Computed values

1. quartz (silicon(IV) oxide) (space group P3₂21), Hf_{Si}-Oᵢ pair, charge -1, spin 1/2, about C1 symmetry, nucleus: O with 2 Si at 1.59 to 1.61 Å, 2.61 Å from the atom with the most spin: r²SCAN on HSE06 geometries ¹⁷O nuclear quadrupole coupling e²Qq/h -5.45 MHz, N↑ − N↓ in the atom's Voronoi cell 0.019 electrons
2. monoclinic hafnium dioxide (space group P2₁/c), Si_{Hf}, charge +1, spin 1/2, about C1 symmetry, nucleus: O with 3 Hf at 2.04 to 2.14 Å, 2.71 Å from the atom with the most spin: r²SCAN on HSE06 geometries ¹⁷O nuclear quadrupole coupling e²Qq/h 0.39 MHz, N↑ − N↓ in the atom's Voronoi cell 0.039 electrons